{"formula": "Hf3AlN(021) grown on calcium oxide (100), coincidence cell 2", "xc": "r²SCAN+rVV10", "shortest distance across [Å]": 2.04, "interface dipole [eV]": 2.72}
{"formula": "Fm-3m Pt(100) on Fm-3m BaO(100)", "xc": "r²SCAN+rVV10", "shortest distance across [Å]": 2.21, "interface dipole [eV]": 4.09}
{"formula": "platinum(111) grown on cubic cadmium sulfide (111)A", "xc": "r²SCAN+rVV10", "shortest distance across [Å]": 2.23, "interface dipole [eV]": 0.161}
{"formula": "SrTl(110) grown on strontium titanate (110)", "xc": "r²SCAN+rVV10", "shortest distance across [Å]": 2.49, "interface dipole [eV]": -0.809}